DFT results

HSE06 run on AlN, Sc_Al–S_N pair, charge 0, spin 1/2, about Cs symmetry, nucleus: Al with 3 N at 1.85 to 1.87 Å and 1 S at 2.19 Å, 3.71 Å from the atom with the most spin, mean of 2 alike (remark: rough, as it's sensitive to the k-mesh; the isotropic part lacks core polarization) finished: ²⁷Al Fermi contact coupling A_iso = 9.05 MHz, axial part b of the aluminum-27 hyperfine interaction (A∥ = A_iso + 2b) = 1.11 MHz